rev-vdW-DF2 predicts that an ordered monolayer of the phosphonic acid C12H11O3P (R-PO(OH)2 → RPO3H* + H*, R = biphenyl-4-yl, H* on a surface anion) on clean TiO2 anatase (101) (2.58 molecules per square nanometre, with 1 in the computational cell) (remark: this kind of calculation missed its lab check; such changes were mostly too negative) has a vacuum level shift ΔE_vac on coating, excluding band bending of -1.81 eV.
rev-vdW-DF2 gives an ordered monolayer of the alcohol C12H26O (R-OH → RO* + ½ H2, R = dodecyl) on bare Cu(111) (4.55 molecules per nm², 1 per cell) (remark: this kind of calculation missed its lab check; such changes were mostly too negative) a Φ_coated − Φ_uncoated of -1.64 eV.
BEEF-vdW on rev-vdW-DF2 geometries gives an ordered monolayer of the phosphonic acid C8H19O3P (R-PO(OH)2 → RPO3H* + ½ H2, R = octyl) on bare TiN(100) (3.74 molecules per nm², 1 per cell) (remark: this kind of calculation missed its lab check; such changes were mostly too negative) a Φ_coated − Φ_uncoated of 0.52 eV.
r2SCAN+rVV10 on rev-vdW-DF2 geometries gives an ordered monolayer of the alkyne C12H5F17 (Si-H* + R-C≡CH → Si-CH=CHR*, R = 1H,1H,2H,2H-perfluorodecyl) on Si(100)-(2×1), with one H on each dimer atom (2.26 molecules per nm², 2 per cell) (remark: this kind of calculation missed its lab check; such changes were mostly too negative) a vacuum level shift ΔE_vac on coating, excluding band bending of 0.50 eV.
optB88-vdW on rev-vdW-DF2 geometries gives an ordered monolayer of the aminosilane C22H49NSi (O-H* + R-SiMe2(NMe2) → O-SiMe2R* + HNMe2, R = octadecyl) on (0001)-oriented β-Si3N4 functionalized with OH (6.0 nm⁻²) and NH (6.0 nm⁻²) (2 molecules per square nanometre, with 1 in the computational cell) (remark: this kind of calculation missed its lab check; such changes were mostly too negative) a vacuum level shift ΔE_vac on coating, excluding band bending of -1.05 eV.
rev-vdW-DF2 predicts that an ordered monolayer of the thiol C8H18S (R-SH → RS* + H*, R = octyl, H* on a surface anion) on bare GaN(10-10) (3.04 molecules per nm², 1 per cell) (remark: this kind of calculation missed its lab check; such changes were mostly too negative) has a vacuum level shift ΔE_vac on coating, excluding band bending of -0.24 eV.
BEEF-vdW on rev-vdW-DF2 geometries predicts that an ordered monolayer of the alcohol C12H26O (R-OH → RO* + H*, R = dodecyl, H* on a surface anion) on adsorbate-free α-Al2O3(0001) (2.56 molecules per square nanometre, with 1 in the computational cell) (remark: this kind of calculation missed its lab check; such changes were mostly too negative) has a vacuum level shift ΔE_vac on coating, excluding band bending of 0.90 eV.
optB88-vdW on rev-vdW-DF2 geometries gives an ordered monolayer of the thiol C2H6S (R-SH → RS* + H*, R = ethyl, H* on a surface anion) on adsorbate-free monoclinic ZrO2(-111) surface (4.51 molecules per square nanometre, with 2 in the computational cell) (remark: this kind of calculation missed its lab check; such changes were mostly too negative; protons moved, so the layer isn't quite the equation's product) a vacuum level shift ΔE_vac on coating, excluding band bending of -1.43 eV.